DFT results

r2SCAN+rVV10 predicts that Pb<sub>2</sub>BaAs<sub>2</sub> in R-3m has a reflectivity for light of wavelength 450 nm of 51 %, a reflectivity for light of wavelength 550 nm of 45 %, a reflectivity for light of wavelength 633 nm of 43 % and a reflectivity for light of wavelength 650 nm of 43 %.
r2SCAN gives Ga<sub>4</sub>ZnAg<sub>3</sub>La<sub>2</sub> in P-4m2 a reflectivity for light of wavelength 450 nm of 47 %, a reflectivity for light of wavelength 550 nm of 54 %, a reflectivity for light of wavelength 633 nm of 57 % and a reflectivity for light of wavelength 650 nm of 57 %.
r2SCAN gives MgW2Ir3 in P4/mmm a reflectivity for light of wavelength 450 nm of 59 %, a reflectivity for light of wavelength 550 nm of 59 %, a reflectivity for light of wavelength 633 nm of 56 % and a reflectivity for light of wavelength 650 nm of 56 %.
r2SCAN+rVV10 predicts that Ta2NiTeSe4 in Cmcm has a reflectivity for light of wavelength 450 nm of 34 %, a reflectivity for light of wavelength 550 nm of 38 %, a reflectivity for light of wavelength 633 nm of 37 % and a reflectivity for light of wavelength 650 nm of 38 %.